| formula | space group | system | method | result |
|---|---|---|---|---|
| Mn5Si3-type Y5Si3 | - | Mn_Si defect, 1 in 12 | r²SCAN | cell parameter a 8.477 angstrom; cell length c 6.388 angstrom; mean dopant-site bond length (CN = 11) 3.196 angstrom; lattice volume change on a per-atom basis 0.531 % |
| Hf5IrGa2 | Fmmm | Sc substituting for Hf (6-fold site), 1 in 20 | r²SCAN | cell parameter a 9.762 angstrom; b lattice parameter 9.732 angstrom; cell length c 13.00 angstrom; mean dopant-site bond length (CN = 6) 2.879 angstrom; lattice volume change on a per-atom basis 0.382 % |